DFT results

- KLi3Pa2Se6 (C2/m, No. 12): r2SCAN+rVV10 theoretical minimum vertical gap between the valence and conduction bands 0.67 eV, theoretical electronic band gap Eg with SOC included 0.50 eV
- RbAlBP2O8(OH) (P21/c, No. 14): r2SCAN mean Bader atomic volume of rubidium 26.5 Å^3, mean Bader atomic volume of aluminum 3.2 Å^3, mean Bader atomic volume of hydrogen 3.0 Å^3, mean Bader atomic volume of boron 1.1 Å^3, mean Bader atomic volume of phosphorus 2.7 Å^3, mean Bader atomic volume of oxygen 15.2 Å^3
- K2MnV4O12 (P21/c, No. 14): r2SCAN+U spontaneous magnetization 0.19 T
- C10H12N4OS (P-1, No. 2): r2SCAN+rVV10 first-neighbor distance r(H–N) 1.02 Å, first-neighbor distance r(C–H) 1.08 Å, first-neighbor distance r(C–N) 1.30 Å, first-neighbor distance r(C–O) 1.36 Å, dNN(C–C) 1.38 Å, first-neighbor distance r(C–S) 1.68 Å
- Lu3TlC (Pm-3m): r2SCAN theoretical electronic band gap Eg with SOC included 0.00 eV
- Ni4Sb (I4/m, No. 87): r2SCAN average Ni Bader charge -0.08 e, average Sb Bader charge 0.31 e
- CsK2ScF6 (P21/c, No. 14): r2SCAN+SOC r2SCAN band gap with spin-orbit coupling 7.12 eV
- La2Au4AlGe3 (P-4m2, No. 115): r2SCAN intraband plasma frequency 4.40 eV, root-mean-square Fermi velocity 6.74 ×10⁵ m/s, λ × ρ0 18.2 ×10⁻¹⁶ Ω m², ωp,min 3.46 eV, ωp,max 4.80 eV, ρ0λ along the best axis 15.4 ×10⁻¹⁶ Ω m²
- YZnSn (P63/mmc): r2SCAN (remark: metallic, and in good metals electrons carry most of the heat) electronic thermal conductivity LσT at 300 K (Wiedemann–Franz) 23 W m-1 K-1, Pugh's ratio B/G 1.45, longitudinal elastic wave velocity (vl) 4.56 km s⁻¹, vt 2.74 km s⁻¹, average sound velocity 3.03 km s⁻¹, Debye temperature TD 316 K, minimum lattice thermal conductivity κ_min 0.69 W m-1 K-1
- CsV3F9 (P6/mmm, No. 191): r2SCAN+U main component Vzz of the EFG tensor at Cs 4.76 ×10²¹ V/m², asymmetry parameter of the electric field gradient at Cs 0.00, magnitude of the Cs quadrupole coupling constant 0.395 MHz, highest Cs NQR frequency 0.085 MHz, main component Vzz of the EFG tensor at V -5.20 ×10²¹ V/m², asymmetry parameter of the electric field gradient at V 0.30
- La3Ir2PdSn3 (P-62m, No. 189): r2SCAN (remark: metallic, and in good metals electrons carry most of the heat) Pugh's ratio B/G 2.28, longitudinal elastic wave velocity (vl) 4.04 km s⁻¹, vt 2.13 km s⁻¹, average sound velocity 2.38 km s⁻¹, Debye temperature TD 248 K, minimum lattice thermal conductivity κ_min 0.57 W m-1 K-1
- Na3TbMo2O6 (C2/m, No. 12): r2SCAN+U ΔE to next VB (same spin) 0.04 eV
- LaY5In3 (P63/mcm): r2SCAN lanthanum 5d occupation number per atom 2.4, normalized first moment of the occupied La 5d projected density of states about EF -1.28 eV, lanthanum 4f occupation number per atom 0.1, normalized first moment of the occupied La 4f projected density of states about EF -0.76 eV, yttrium 4d occupation number per atom 2.0, normalized first moment of the occupied Y 4d projected density of states about EF -1.40 eV
- Ga2ThBr6 (Pnnm, No. 58): r2SCAN+rVV10 main component Vzz of the EFG tensor at Ga -0.76 ×10²¹ V/m², asymmetry parameter of the electric field gradient at Ga 0.45, magnitude of the Ga quadrupole coupling constant 3.16 MHz, highest Ga NQR frequency 1.63 MHz, main component Vzz of the EFG tensor at Th -8.91 ×10²¹ V/m², asymmetry parameter of the electric field gradient at Th 0.74
- TlNpO3 (P4/mbm, No. 127): r2SCAN+U first-neighbor distance r(Np–O) 2.01 Å, first-neighbor distance r(Tl–O) 3.07 Å
- AgZn3Al2 (Pmc21, No. 26): r2SCAN intraband plasma frequency 7.04 eV, root-mean-square Fermi velocity 10.3 ×10⁵ m/s, λ × ρ0 11.2 ×10⁻¹⁶ Ω m², ωp,min 4.91 eV, ωp,max 8.23 eV, ρ0λ along the best axis 8.72 ×10⁻¹⁶ Ω m²
- Li2Mg3TiO6 (C2/m, No. 12): r2SCAN electron effective mass along [101] 1.3 m₀, electron effective mass along b 2.3 m₀, electron effective mass along [10−1] 7.8 m₀
- AmCl3 (P63/m, No. 176): r2SCAN bulk modulus B 39 GPa
- Cs3KAg2As2 (Pm): r2SCAN+rVV10 shifted to the HSE06 gap refractive index at 589 nm for light polarized at 34° to a 2.68, index of refraction at 589 nm for light polarized 51° from the c-axis 3.37, refractive index along the b axis at 589 nm 3.66
- CaCo6As4 (P-6m2, No. 187): r2SCAN net magnetic moment μ 0.00 μB/atom
- C5H3N2S2 (P21, No. 4): r2SCAN+rVV10 first-neighbor distance r(C–H) 1.08 Å, first-neighbor distance r(C–N) 1.33 Å, dNN(C–C) 1.39 Å, first-neighbor distance r(N–S) 1.64 Å
- KYGeSe4 (P21, No. 4): r2SCAN+rVV10 shifted to the HSE06 gap theoretical absorption onset relative to the band gap 0.13 eV, E_onset (direct absorption, α = 10/μm) 3.23 eV, direct optical absorption coefficient α at λ = 589 nm 0.00 per μm, ideal solar cell efficiency η (thickness L = 0.5 μm, direct absorption) 8.5 %
- Dy6Ni2Ga (Immm, No. 71): r2SCAN intraband plasma frequency 1.88 eV, root-mean-square Fermi velocity 1.97 ×10⁵ m/s, λ × ρ0 30.3 ×10⁻¹⁶ Ω m², ωp,min 1.55 eV, ωp,max 2.15 eV, ρ0λ along the best axis 23.7 ×10⁻¹⁶ Ω m²
- Sr3Mg5Zn6 (Immm, No. 71): r2SCAN (remark: metallic, and in good metals electrons carry most of the heat) Pugh's ratio B/G 1.54, longitudinal elastic wave velocity (vl) 4.27 km s⁻¹, vt 2.52 km s⁻¹, average sound velocity 2.79 km s⁻¹, Debye temperature TD 289 K, minimum lattice thermal conductivity κ_min 0.63 W m-1 K-1
- SrPdSi (P21/c, No. 14): r2SCAN first-neighbor distance r(Pd–Si) 2.36 Å, first-neighbor distance r(Sr–Pd) 3.05 Å
- Cu4(NH3)(CN2)2 (P63mc, No. 186): r2SCAN mean Bader atomic volume of copper 14.3 Å^3, mean Bader atomic volume of carbon 6.3 Å^3, mean Bader atomic volume of nitrogen 14.0 Å^3, mean Bader atomic volume of hydrogen 3.2 Å^3
- MoCo2Rh (Ama2, No. 40): r2SCAN average Mo Bader charge 0.79 e, average Co Bader charge -0.08 e, average Rh Bader charge -0.63 e
- CsS3 (P-1, No. 2): r2SCAN+rVV10 elastic constant C24 1.1 GPa, elastic constant C25 1.4 GPa, elastic constant C26 1.8 GPa, elastic constant C34 -1.7 GPa, elastic constant C35 -1.7 GPa, elastic constant C36 -1.2 GPa
- Y3Mg2Pd2CuAl (Amm2, No. 38): r2SCAN imaginary part of the dielectric constant due to interband transitions at 0.5 eV 104, imaginary part of the dielectric constant due to interband transitions at 0.75 eV 57, imaginary part of the dielectric constant due to interband transitions at 1 eV 33, imaginary part of the dielectric constant due to interband transitions at 1.25 eV 22, imaginary part of the dielectric constant due to interband transitions at 1.5 eV 19, imaginary part of the dielectric constant due to interband transitions at 2 eV 17
- Ba6Zn2Ga (Immm): r2SCAN enthalpy of formation -0.16 eV/atom
- LaCo2Al9 (I41/amd, No. 141): r2SCAN lanthanum 5d occupation number per atom 2.4, normalized first moment of the occupied La 5d projected density of states about EF -2.70 eV, lanthanum 4f occupation number per atom 0.2, normalized first moment of the occupied La 4f projected density of states about EF -1.57 eV, cobalt 3d occupation number per atom 8.1, normalized first moment of the occupied Co 3d projected density of states about EF -1.93 eV
- Sc3CoSi3 (C2/m): r2SCAN elastic constant C46 1.0 GPa